DFT (PBEsol) gives polar orthorhombic (Pca21) HfO2 with Zr on 75% of the cation sites, with the dopants filling adjacent cation planes in turn, normal to the polar phase's c axis (stress-free, Zr24Hf8O64 cell, uniform polarization reversal through the tetragonal structure) (remark: not checked against measurements) a switching barrier of 49.5 meV per formula unit, an energy of the reversed state relative to the start, with the dopants left in place of 0.0 meV per formula unit and a spontaneous polarization (half the charge switched along c) of 54.4 μC/cm².

HSE06 on r2SCAN+rVV10 geometries predicts that polar o-ZrO2 co-doped on the cation sublattice with Gd (6.25%) and Ta (6.25%) (fully relaxed, one Zr28Gd2Ta2O64 SQS, uniform shift-across (SA) switching path through Pbcm, O passing through the cation planes) (remark: not checked against measurements) has a switching barrier of 156.7 meV per formula unit.

r2SCAN meta-GGA predicts that polar orthorhombic (Pca21) ZrO2 with Gd on 6.25% of the cation sites and F on 3.12% of the anion sites (stress-free, one quasi-random Zr30Gd2O62F2 cell, uniform polarization reversal with oxygen crossing the cation planes, through Pbcm) (remark: not checked against measurements) has a switching barrier of 146.5 meV per formula unit, an energy of the reversed state relative to the start, with the dopants left in place of 5.5 meV per formula unit and a spontaneous polarization (half the charge switched along c) of 67.0 μC/cm².

HSE06 on r2SCAN+rVV10 geometries gives Pca2₁ ZrO2 with 6.25% Sc on cation sites, compensated by vacancies on 1.56% of O sites ((111) film, +3% biaxial strain, Zr30Sc2O63 SQS cell, homogeneous polarization switching via the tetragonal phase) (remark: not checked against measurements; the polar phase is strongly distorted; probably an upper bound; the tetragonal structure is distorted) a switching barrier of 17.4 meV per formula unit.

r2SCAN meta-GGA gives calcium- and titanium-codoped wurtzite GaN, with 12.5% and 12.5% of cation sites occupied, respectively (stress-free, single Ga36Ca6Ti6N48 special quasirandom structure, collective polarization reversal through the hexagonal-BN-like intermediate) (remark: not checked against measurements) a switching barrier of 310.0 meV per formula unit, an energy of the reversed state relative to the start, with the dopants left in place of -2.0 meV per formula unit and a spontaneous polarization (half the charge switched along c) of 123.8 μC/cm².

r2SCAN+rVV10 predicts that Pca2₁ HfO2 with 6.25% Ba on cation sites, compensated by vacancies on 3.12% of O sites (fully relaxed, one Hf30Ba2O62 SQS, uniform shift-across (SA) switching path through Pbcm, O passing through the cation planes) (remark: not checked against measurements) has a switching barrier of 139.2 meV per formula unit, an energy of the reversed state relative to the start, with the dopants left in place of 0.0 meV per formula unit and a spontaneous polarization (half the charge switched along c) of 61.2 μC/cm².

r2SCAN meta-GGA predicts that Pca2₁ Hf0.5Zr0.5O2 with 6.25% Y on cation sites, compensated by vacancies on 1.56% of O sites (0% biaxially strained (001) film, disorder represented by a single Hf15Zr15Y2O63 SQS, concerted polarization flip via Pbcm as the oxygens pass between cations from one side of their plane to the other) (remark: not checked against measurements) has a switching barrier of 161.3 meV per formula unit, an energy of the reversed state relative to the start, with the dopants left in place of 3.6 meV per formula unit and a spontaneous polarization (half the charge switched along c) of 67.9 μC/cm².

r2SCAN+rVV10 gives wurtzite Al0.75Sc0.25N with Gd on 2.08% of the cation sites (stress-free, one quasi-random Al35Sc12GdN48 cell, uniform polarization reversal through the layered hexagonal structure) (remark: not checked against measurements) a switching barrier of 128.0 meV per formula unit and an energy of the reversed state relative to the start, with the dopants left in place of 9.6 meV per formula unit.

r2SCAN meta-GGA predicts that Pca2₁ HfO2 with 3.12% Mg on cation sites, compensated by vacancies on 1.56% of O sites ((111) epitaxial film, -1% biaxial strain, alloy modeled by one Hf31MgO63 SQS, polarization reversal of 32 formula units along the lowest path found without constraints) (remark: not checked against measurements) has a switching barrier of 29.6 meV per formula unit.

DFT (PBEsol) predicts that Pca2₁ HfO2 with 3.12% Ba on cation sites, compensated by vacancies on 1.56% of O sites (-3% biaxially strained (111) film, disorder represented by a single Hf31BaO63 SQS, concerted polarization flip via Pbcm as the oxygens pass between cations from one side of their plane to the other) (remark: not checked against measurements) has a switching barrier of 124.4 meV per formula unit, an energy of the reversed state relative to the start, with the dopants left in place of -8.6 meV per formula unit and a spontaneous polarization (half the charge switched along c) of 62.0 μC/cm².

DFT (PBEsol) gives polar orthorhombic (Pca21) Hf0.5Zr0.5O2 with Ca on 3.12% of the cation sites, compensating vacancies on 1.56% of the O sites and uncompensated vacancies on 1.56% of the O sites (stress-free, one quasi-random Zr16Hf15CaO62 cell, uniform polarization reversal with the polar and spacer layers swapping roles) (remark: not checked against measurements) a switching barrier of 51.2 meV per formula unit, an energy of the reversed state relative to the start, with the dopants left in place of 22.7 meV per formula unit and a spontaneous polarization (half the charge switched along c) of 49.2 μC/cm².

HSE06 on r2SCAN+rVV10 geometries gives polar orthorhombic (Pca21) ZrO2 with Ge on 6.25% of the cation sites ((001) film at -2% biaxial strain, one quasi-random Zr30Ge2O64 cell, uniform polarization reversal through the tetragonal structure) (remark: not checked against measurements) a switching barrier of 23.9 meV per formula unit.

r2SCAN meta-GGA gives Ce-doped polar orthorhombic HfO2 (Pca2₁) with Ce on 6.25% of cation sites ((001) film, -2% biaxial strain, Hf30Ce2O64 SQS cell, homogeneous polarization switching via the tetragonal phase) (remark: not checked against measurements) a switching barrier of 75.8 meV per formula unit, an energy of the reversed state relative to the start, with the dopants left in place of 3.3 meV per formula unit and a spontaneous polarization (half the charge switched along c) of 55.8 μC/cm².

DFT-LDA gives orthorhombic Pca2₁ Hf0.5Zr0.5O2 (-1% biaxially strained (111) film, disorder represented by a single Hf16Zr16O64 SQS, concerted polarization flip via Pbcm as the oxygens pass between cations from one side of their plane to the other) (remark: not checked against measurements) a switching barrier of 145.1 meV per formula unit and a spontaneous polarization (half the charge switched along c) of 65.8 μC/cm².

r2SCAN meta-GGA gives Ce-doped polar orthorhombic Hf0.5Zr0.5O2 (Pca2₁) with Ce on 6.25% of cation sites ((001) film with εxx = εyy = -1% in the film plane, one Hf15Zr15Ce2O64 SQS supercell, homogeneous reversal, former spacer layers carrying the polarization afterwards and former polar layers acting as spacers) (remark: not checked against measurements) a switching barrier of 52.3 meV per formula unit, an energy of the reversed state relative to the start, with the dopants left in place of -0.4 meV per formula unit and a spontaneous polarization (half the charge switched along c) of 52.6 μC/cm².

DFT-LDA gives Pca2₁ HfO2 with 9.38% Ni on cation sites, compensated by vacancies on 4.69% of O sites (no applied stress, one quasirandom Hf29Ni3O61 supercell, lowest-energy route found for polarity inversion of 32 f.u., path unconstrained) (remark: not checked against measurements; its saddle is one of uniform reversal) a switching barrier of 28.6 meV per formula unit.

r2SCAN+rVV10 predicts that Pca2₁ Hf0.5Zr0.5O2 with 3.12% Mg on cation sites, compensated by vacancies on 1.56% of O sites (0% biaxially strained (111) film, disorder represented by a single Zr16Hf15MgO63 SQS, concerted polarization flip via Pbcm as the oxygens pass between cations from one side of their plane to the other) (remark: not checked against measurements) has a switching barrier of 146.0 meV per formula unit, an energy of the reversed state relative to the start, with the dopants left in place of 0.7 meV per formula unit, a spontaneous polarization (half the charge switched along c) of 66.3 μC/cm² and a spontaneous polarization (normal to the film) of 38.7 μC/cm².

r2SCAN+rVV10 predicts that polar orthorhombic (Pca21) HfO2 with Sr on 3.12% of the cation sites and compensating vacancies on 1.56% of the O sites ((111) film at +1% biaxial strain, one quasi-random Hf31SrO63 cell, uniform polarization reversal through the tetragonal structure) (remark: not checked against measurements; the tetragonal structure is distorted) has a switching barrier of 62.1 meV per formula unit, an energy of the reversed state relative to the start, with the dopants left in place of 25.4 meV per formula unit, a spontaneous polarization (half the charge switched along c) of 47.0 μC/cm² and a spontaneous polarization (normal to the film) of 27.0 μC/cm².

HSE06 on r2SCAN+rVV10 geometries predicts that w-Al0.75Sc0.25N:B with B at 8.33% of cation sites ((0001)-oriented film at +3% epitaxial strain, biaxial, one Al32Sc12B4N48 special quasirandom structure, uniform switching through the hexagonal layered (h-BN-type) phase) (remark: not checked against measurements) has a switching barrier of 119.9 meV per formula unit.

HSE06 on r2SCAN+rVV10 geometries predicts that polar o-ZrO2 co-doped on the cation sublattice with In (12.5%) and Ta (12.5%) (fully relaxed at zero stress, one Zr24In4Ta4O64 special quasirandom structure, uniform switching path that exchanges the polar and spacer layers) (remark: not checked against measurements; may be too low, as this method's own top may lie elsewhere; another path to the same state is lower) has a switching barrier of 20.6 meV per formula unit.

r2SCAN+rVV10 predicts that orthorhombic Pca2₁ HfO2 (stress-free, lowest unconstrained path found for polarization reversal in 32 formula units) (remark: not checked against measurements) has a switching barrier of 60.9 meV per formula unit.

DFT (PBEsol) gives polar orthorhombic (Pca21) ZrO2 with Ba on 3.12% of the cation sites and compensating vacancies on 1.56% of the O sites ((001) film at -3% biaxial strain, one quasi-random Zr31BaO63 cell, uniform polarization reversal with the polar and spacer layers swapping roles) (remark: not checked against measurements) a switching barrier of 64.6 meV per formula unit, an energy of the reversed state relative to the start, with the dopants left in place of 39.1 meV per formula unit and a spontaneous polarization (half the charge switched along c) of 58.9 μC/cm².

r2SCAN+rVV10 gives vacancy-compensated Zn-doped wurtzite Al0.75Sc0.25N (Zn on 6.25% of cation sites, vacancies on 2.08% of N sites) (no applied stress, one quasirandom Al33Sc12Zn3N47 supercell, lowest-energy route found for polarity inversion of 48 f.u., path unconstrained) (remark: not checked against measurements) a switching barrier of 73.4 meV per formula unit.

r2SCAN+rVV10 gives Pca2₁ HfO2 with 3.12% Ca on cation sites, compensated by vacancies on 1.56% of O sites (-3% biaxially strained (111) film, disorder represented by a single Hf31CaO63 SQS, concerted polarization flip via Pbcm as the oxygens pass between cations from one side of their plane to the other) (remark: not checked against measurements) a switching barrier of 137.4 meV per formula unit, an energy of the reversed state relative to the start, with the dopants left in place of 0.8 meV per formula unit, a spontaneous polarization (half the charge switched along c) of 64.5 μC/cm² and a spontaneous polarization (normal to the film) of 38.9 μC/cm².

r2SCAN meta-GGA predicts that polar o-ZrO2 co-doped on the cation sublattice with Gd (3.12%) and Nb (3.12%) (0 GPa, one Zr30GdNbO64 quasirandom supercell, spatially uniform +P to −P switching, tetragonal pathway) (remark: not checked against measurements) has a switching barrier of 34.8 meV per formula unit, an energy of the reversed state relative to the start, with the dopants left in place of -2.4 meV per formula unit and a spontaneous polarization (half the charge switched along c) of 51.1 μC/cm².

HSE06 on r2SCAN+rVV10 geometries predicts that polar orthorhombic (Pca21) Hf0.5Zr0.5O2 with Gd on 6.25% of the cation sites, Si on 3.12% of the cation sites and compensating vacancies on 1.56% of the O sites (stress-free, one quasi-random Zr15Hf14Gd2SiO63 cell, lowest unconstrained path found for polarization reversal in 32 formula units) (remark: not checked against measurements) has a switching barrier of 22.5 meV per formula unit.

DFT (PBEsol) gives wurtzite AlN with Sc on 41.7% of the cation sites ((0001) film at 0% biaxial strain, one quasi-random Al28Sc20N48 cell, lowest unconstrained path found for polarization reversal in 48 formula units) (remark: not checked against measurements) a switching barrier of 51.8 meV per formula unit.

DFT (PBEsol) predicts that polar orthorhombic (Pca21) HfO2 with Al on 6.25% of the cation sites and F on 3.12% of the anion sites (stress-free, one quasi-random Hf30Al2O62F2 cell, lowest unconstrained path found for polarization reversal in 32 formula units) (remark: not checked against measurements) has a switching barrier of 60.4 meV per formula unit.

DFT (PBEsol) predicts that cation–anion codoped Pca2₁ HfO2 (Sc on 6.25% of cation sites, F on 3.12% of anion sites) (fully relaxed, one Hf30Sc2O62F2 SQS, uniform shift-across (SA) switching path through Pbcm, O passing through the cation planes) (remark: not checked against measurements) has a switching barrier of 159.7 meV per formula unit, an energy of the reversed state relative to the start, with the dopants left in place of 0.0 meV per formula unit and a spontaneous polarization (half the charge switched along c) of 66.1 μC/cm².

r2SCAN+rVV10 predicts that w-Al0.83Sc0.17N:Y with Y at 12.5% of cation sites (no applied stress, one quasirandom Al34Sc8Y6N48 supercell, lowest-energy route found for polarity inversion of 48 f.u., path unconstrained) (remark: not checked against measurements) has a switching barrier of 44.5 meV per formula unit.

HSE06 on r2SCAN+rVV10 geometries predicts that polar o-ZrO2 co-doped on the cation sublattice with La (12.5%) and Ta (12.5%) (fully relaxed at zero stress, one Zr24La4Ta4O64 special quasirandom structure, uniform switching path that exchanges the polar and spacer layers) (remark: not checked against measurements; the polar phase is strongly distorted) has a switching barrier of 16.0 meV per formula unit.

r2SCAN meta-GGA gives w-GaN:Y with Y at 41.7% of cation sites (stress-free, single Ga28Y20N48 special quasirandom structure, collective polarization reversal through the hexagonal-BN-like intermediate) (remark: not checked against measurements) a switching barrier of 184.6 meV per formula unit and an energy of the reversed state relative to the start, with the dopants left in place of -8.1 meV per formula unit.